DFT results

Task: estimate the hybrid DFT (HSE06) result for interstitial Mg in Bi3SbTe6 (R-3m) (an ordered alloy).
Answer: distance from the Mg atom to its nearest neighbour, Te (charge +2) 2.92 Å

Q: What does DD-RSH-CAM give for Mg(i) in rhombohedral Bi2Te3?
A: The distance from the Mg atom to its nearest neighbour, Te (charge +2) is 2.92 Å.